Simulation summary

tetragonal intermetallic CoPt2Ni9 [P4/mmm], +1.6% strain along the [100] axis, no transverse cell relaxation / SevenNet-0 (machine-learned potential) / energy relative to the unstrained cell: 2.566 meV/atom / uniaxial stress, positive in tension: 4.354 GPa
rhombohedral intermetallic NiFe3 [R-3m] / DFT-PBEsol / density of states within about 0.2 eV of the Fermi level: 1.001 states/eV per atom / mean Fermi velocity: 2.977 10⁵ m/s / spin polarisation near the Fermi level: -42.37 % / largest spin moment on one atom: 2.458 μB